First-principles data

When a C atom (in C12H29HfN3; bonded to 2 H, N and C; one of 5 alike) of the adsorbed product of the step O-Hf(NEt2)3* + H → O-Hf(NEt2)2(NEtCHMe)* + H2 (earlier: Hf(NEt2)4 binds at O-H and loses NEt2 as HNEt2) on hydroxylated α-cristobalite SiO2(101) (single silanols, 4.9 OH/nm²) (coverage 0.61 × 10¹⁴ cm⁻²) is calculated with HSE06 ΔSCF on r2SCAN+rVV10 geometries (remark: not checked against measurements; the product may have lower forms), the core-level C 1s binding-energy shift (relative to C bonded to 2 H, N and C in gaseous Hf(NEt2)4) is 0.11 eV.